First-principles data

PBEsol run on ScAgKCsCl6 in P4/nmm finished: volumetric mass density = 3.317 g/cm3, mean nearest-neighbour (NN) spacing = 2.708 Å, a = 7.250 Å, cell length c = 10.24 Å, mean bond length between the Sc site and its 6 nearest neighbours = 2.470 Å
LDA run on Al2GaInN4 in Pmm2 finished: cell volume per atom = 12 Å³/atom